DFT results

[HSE06 on r2SCAN+rVV10 geometries] Gd-substituted m-phase ZrO2 (P21/c) with a Gd cation fraction of 12.5% and a compensating O-vacancy fraction of 3.12%, clamped to the polar phase's (001) plane at +2% biaxial strain, in its own lowest orientation, one quasi-random Zr28Gd4O62 cell (remark: not checked against measurements; a more distorted form of the stress-free polar phase is lower): energy relative to the polar orthorhombic Pca2_1 film = -80.1 meV per formula unit
[PBEsol] vacancy-compensated Be-doped Pca2₁ ZrO2, Be on 3.12% of cation sites and vacancies on 1.56% of O sites, clamped to the polar phase's (111) plane at -2% biaxial strain, in its own lowest orientation, one quasi-random Zr31BeO63 cell (remark: not checked against measurements): energy relative to the polar orthorhombic Pca2_1 film = 0.0 meV per formula unit
[r²SCAN] tetragonal (P42/nmc) ZrO2:La with La at a cation-site fraction of 12.5% and compensating V_O at an O-site fraction of 3.12%, clamped to the polar phase's (001) plane at +2% biaxial strain, in its own lowest orientation, one quasi-random Zr28La4O62 cell (remark: the same calculation in r2SCAN+rVV10 missed its lab check; the polar phase is strongly distorted; the tetragonal cell is distorted, and is tetragonal only on average): energy relative to the polar orthorhombic Pca2_1 film = -28.8 meV per formula unit
[HSE06 on r2SCAN+rVV10 geometries] tetragonal (P42/nmc) Hf0.5Zr0.5O2 with Sr on 6.25% of the cation sites and compensating vacancies on 3.12% of the O sites, clamped to the polar phase's (001) plane at +2% biaxial strain, in its own lowest orientation, one quasi-random Hf15Zr15Sr2O62 cell (remark: the same calculation in r2SCAN+rVV10 missed its lab check; the tetragonal cell is distorted, and is tetragonal only on average): energy relative to the polar orthorhombic Pca2_1 film = -9.6 meV per formula unit